1. Nb2Se3 [P3m1]: r²SCAN+rVV10 theoretical single-layer band gap 0.00 eV
2. MgGa2S4 [No. 166]: HSE06 theoretical single-layer band gap 2.44 eV
3. Na2BiCl6 [No. 12]: HSE06 theoretical single-layer band gap 0.93 eV
4. EuGa2I6 [No. 146]: HSE06 theoretical single-layer band gap 3.06 eV
5. C5H4CuN2O4 [P21/c]: HSE06 theoretical single-layer band gap 3.51 eV
6. NbS2 [No. 160]: HSE06 theoretical single-layer band gap 0.69 eV
7. KH7C3O3 [No. 12]: HSE06 theoretical single-layer band gap 4.99 eV
8. PbCN2 [No. 62]: HSE06 theoretical single-layer band gap 3.04 eV
9. VOF3 [No. 14]: HSE06 theoretical single-layer band gap 4.47 eV
10. YbOBr [No. 129]: HSE06 theoretical single-layer band gap 3.79 eV
11. Li2PtBr6 [P-31m]: HSE06 theoretical single-layer band gap 3.07 eV
12. Nb3TeCl7 [P-3m1]: HSE06 theoretical single-layer band gap 1.67 eV
13. Ba3Hf2S7 [No. 65]: r²SCAN+rVV10 theoretical single-layer band gap 1.02 eV, theoretical monolayer direct band gap 1.22 eV, theoretical E_g (monolayer, with SOC) 1.02 eV
14. NiPdS4 [C2/c]: HSE06 theoretical single-layer band gap 1.66 eV
15. Zn3Si4O10(OH)2 [No. 2]: HSE06 theoretical single-layer band gap 5.99 eV
16. SnTeS4 [No. 10]: HSE06 theoretical single-layer band gap 1.43 eV